Q: What does PBEsol+DMFT give for MoNiAs (P-62m)?
A: The calculated band gap is 0.00 eV.

Task: estimate the PBEsol result for the (100) surface of PdCuAsO (P4/nmm) (3.9 Å film).
Answer: calculated band gap 0.00 eV

Task: estimate the r2SCAN+SOC result for the (110) face of tetragonal Pt8Pd (I4/mmm, No. 139) (d_slab = 11.7 Å).
Answer: calculated band gap 0.00 eV

Q: What does OFR2 give for orthorhombic Mn2Co2Ni2Au2N (Fmmm, No. 69)?
A: The calculated band gap is 0.00 eV.

Q: What does r2SCAN give for the (11-20) face of rhombohedral Co5Cu2 (R-3m, No. 166) (d_slab = 6.2 Å)?
A: The calculated band gap is 0.00 eV.

Q: What does HSE03 give for a slab model of the (10-10) surface of VAl5 (thickness ≈ 13 Å, indexed as {11-20} in the underlying hexagonal cell, In substituted for the outermost Al)?
A: The calculated band gap is 0.00 eV.

Q: What does PBEsol give for the (100) face of tetragonal RuPt4Pd3 (I4/mmm, No. 139) (d_slab = 3.9 Å)?
A: The calculated band gap is 0.00 eV.

Task: estimate the M06-2X result for orthorhombic MgZn2HgSTe3 (Amm2, No. 38).
Answer: calculated band gap 3.38 eV

Q: What does HISS give for the (10-10) face of hexagonal NaGeP (P6_3mc, No. 186) (d_slab = 12.5 Å)?
A: The calculated band gap is 0.56 eV.

Q: What does HSE06 give for the (110) face of tetragonal Sc2RuBi (P4/mmm, No. 123) (d_slab = 9.2 Å)?
A: The calculated band gap is 0.00 eV.

Q: What does HSE06 give for the (110) surface of WCr4 (I4/m) (9.2 Å film)?
A: The calculated band gap is 0.00 eV.

Q: What does r2SCAN give for the (001) surface of Ag4SnSe5 (I4/m) (8.2 Å film)?
A: The calculated band gap is 0.00 eV.

Q: What does rMS-RPBEl give for cubic Ti2FeIr (Fm-3m, No. 225)?
A: The calculated band gap is 0.00 eV.

Q: What does r2SCAN give for monoclinic PbSn4Se5 (C2/m, No. 12)?
A: The calculated band gap is 0.00 eV.

Q: What does HSE06+D3(BJ) give for trigonal Pt2PdTe6 (P-31m, No. 162)?
A: The calculated band gap is 0.00 eV.

Task: estimate the HISS+SOC result for the (010) face of monoclinic B4PAs2Sb (Cm, No. 8) (d_slab = 5.1 Å).
Answer: calculated band gap 0.28 eV

Task: estimate the PBEsol result for the (100) surface of Sr2HfS4 (Pbam) (18.2 Å film).
Answer: calculated band gap 1.37 eV

Task: estimate the HSEsol result for the (100) face of tetragonal Cd2Hg2ZnS5 (I-4m2, No. 119) (d_slab = 6.1 Å).
Answer: calculated band gap 2.17 eV

Task: estimate the HSE06 result for the (100) face of monoclinic Na2CN2 (C2/m, No. 12) (d_slab = 7.1 Å).
Answer: calculated band gap 3.17 eV

Q: What does HSE06 give for the (10-10) face of hexagonal Mg3Y3Ir2Au (P-62m, No. 189) (d_slab = 12.7 Å)?
A: The calculated band gap is 0.00 eV.

Task: estimate the HSE06+D3 result for a two-dimensional structure of hexagonal LaFI2 (P6_3/mmc, No. 194) (layer count 2).
Answer: calculated band gap 3.80 eV

Task: estimate the HSE06 result for HfTa2NbN4 (P3m1).
Answer: calculated band gap 0.00 eV

Q: What does HSE06 give for half-Heusler HfRhAs?
A: The calculated band gap is 1.10 eV.

Task: estimate the OFR2 result for tetragonal CoSn4 (P4/nbm, No. 125).
Answer: calculated band gap 0.00 eV

Task: estimate the GFN1-xTB (tight binding) result for monoclinic W3S5Te (Cm, No. 8) (remark: doubtful: it relaxed to a cell whose proportions differ from the given one's by over 8%).
Answer: calculated band gap 1.15 eV

Task: estimate the r2SCAN+D3(BJ)-ATM result for the (110) face of tetragonal ordered Cd0.5Hg0.5Te (I-42d, No. 122) (d_slab = 11.5 Å).
Answer: calculated band gap 1.15 eV

Task: estimate the HISS result for orthorhombic Zr2CrTi2Mn (Cmcm, No. 63) (remark: doubtful: it relaxed to a cell whose proportions differ from the given one's by over 8%).
Answer: calculated band gap 0.00 eV

Task: estimate the PBEsol result for the (010) surface of YbBr2 (Pnnm) (10.2 Å film) (remark: 4f levels left out).
Answer: calculated band gap 4.43 eV

Task: estimate the LC-ωPBE result for cubic Ca3PBr3 (Pm-3m, No. 221).
Answer: calculated band gap 7.32 eV

Task: estimate the PBEsol result for the (10-11) surface of SrAg2Te2 (P-3m1) (7.1 Å film).
Answer: calculated band gap 1.20 eV

Q: What does HSE06 give for monoclinic Pt8PdCu2 (C2/m, No. 12)?
A: The calculated band gap is 0.00 eV.

Task: estimate the HISS+SOC result for the (001) face of orthorhombic Rb2SbF5 (Cmcm, No. 63) (d_slab = 16.9 Å).
Answer: calculated band gap 6.13 eV